{"formula": "SnO2", "sg": "I-43m", "xc": "r²SCAN+rVV10", "total magnetic moment per atom [Bohr magnetons per atom]": 0.0}
{"formula": "W3Si4O8S6", "sg": "C2/m", "xc": "r²SCAN+rVV10", "total magnetic moment per atom [Bohr magnetons per atom]": 0.0}
{"formula": "Ca2Pr3As4Br", "sg": "R-3m", "xc": "r²SCAN+rVV10", "remark": "4f moments left out", "total magnetic moment per atom [Bohr magnetons per atom]": 0.0}
{"formula": "Po2Te", "sg": "C2/m", "xc": "r²SCAN", "total magnetic moment per atom [Bohr magnetons per atom]": 0.0}